DFT results

Task: estimate the DFT-PBEsol result for B3PAs2 (Imm2) (+1.6% biaxial strain in the (100) plane).
Answer: strain energy 7.631 meV per atom and average in-plane stress (σ$_{xx}$ + σ$_{yy}$)/2 (tensile > 0) 5.835 GPa

Q: What does MACE-MPA-0 (machine-learned potential) give for Ga$_5$As$_4$Sb (#160) (-1% isotropic strain within the (10$\bar{1}$0) plane)?
A: The strain energy is 1.709 meV per atom and the average in-plane stress (σ$_{xx}$ + σ$_{yy}$)/2 (tensile > 0) is -1.120 GPa.

Q: What does DFT-r2SCAN give for β-Ag$_8$SnSe$_6$ (+1.5% isotropic strain within the (001) plane)?
A: The strain energy is 1.417 meV per atom and the average in-plane stress (σ$_{xx}$ + σ$_{yy}$)/2 (tensile > 0) is 0.670 GPa.

Q: What does SevenNet-0 (machine-learned potential) give for defect chalcopyrite cadmium aluminum selenide (#82) (+2.4% isotropic strain within the (001) plane)?
A: The strain energy is 3.560 meV per atom and the average in-plane stress (σ$_{xx}$ + σ$_{yy}$)/2 (tensile > 0) is 0.894 GPa.

Task: estimate the DFT-PBE result for CdZnAl$_4$O$_8$ (cadmium zinc aluminum oxide) (#216) (ε_[110] = +3%, uniaxial).
Answer: strain energy 5.819 meV per atom and σ (uniaxial, tension positive) 6.137 GPa

Task: estimate the PET-MAD-S 1.6+D3(BJ) (machine-learned potential) result for Sc$_3$AlN$_4$ (scandium aluminum nitride) (#166) (ε_[0001] = -2.4%, uniaxial).
Answer: strain energy 8.451 meV per atom and σ (uniaxial, tension positive) -10.94 GPa

Q: What does DFT-PBEsol give for Ba$_2$ZrTiO$_6$ (barium zirconium titanium oxide) (#123) (ε_[110] = +1.6%, uniaxial)?
A: The strain energy is 2.590 meV per atom and the σ (uniaxial, tension positive) is 4.001 GPa.

Task: estimate the r2SCAN+D3(BJ) result for arsenic triiodide (AsI$_3$) (#148) (ε_[1$\bar{1}$00] = +1%, uniaxial).
Answer: strain energy 0.233 meV per atom and σ (uniaxial, tension positive) 0.205 GPa

Task: estimate the DFT-r2SCAN result for CdSbS2Br (C2/m) (+3% uniaxial strain along [100], other dimensions held).
Answer: strain energy 3.395 meV per atom and σ (uniaxial, tension positive) 1.388 GPa

Q: What does PBE+D3 give for zinc-blende gallium antimonide (#216) (+1.6% strain along the [001] axis, no transverse cell relaxation)?
A: The strain energy is 1.691 meV per atom and the σ (uniaxial, tension positive) is 1.196 GPa.

Q: What does DFT-PBEsol give for Ruddlesden–Popper Li$_2$SrNb$_2$O$_7$ (#139) (+1% isotropic strain within the (001) plane)?
A: The strain energy is 2.408 meV per atom and the average in-plane stress (σ$_{xx}$ + σ$_{yy}$)/2 (tensile > 0) is 3.322 GPa.

Task: estimate the PET-OMat-S (machine-learned potential) result for Sn$_4$CuAu$_3$ intermetallic (#164) (-1% isotropic strain within the (0001) plane).
Answer: strain energy 1.528 meV per atom and average in-plane stress (σ$_{xx}$ + σ$_{yy}$)/2 (tensile > 0) -1.035 GPa

Task: estimate the PET-OMat-S (machine-learned potential) result for SnSi$_4$ (tin silicide) (#166) (+1.2% isotropic strain within the (10$\bar{1}$0) plane).
Answer: strain energy 3.153 meV per atom and average in-plane stress (σ$_{xx}$ + σ$_{yy}$)/2 (tensile > 0) 1.784 GPa

Q: What does DFT-PBEsol give for Ni2Zn2SbAs (P4mm) (-1.5% uniaxial strain along [001]) (remark: doubtful)?
A: The strain energy is 1.283 meV per atom.

Task: estimate the DFT-r2SCAN result for Si5Ge3 (P-43m) (-0.75% uniaxial strain along [110]).
Answer: strain energy 0.613 meV per atom and σ (uniaxial, tension positive) -1.222 GPa

Q: What does DFT-PBE give for a two-dimensional (2D) nanosheet of SnPtS$_4$ (tin platinum sulfide) (ε$_{biax}$ = +1.2% in plane)?
A: The strain energy is 3.379 meV per atom and the average in-plane stress σ$_{2D}$ (+ tensile, − compressive) is 1.135 N/m.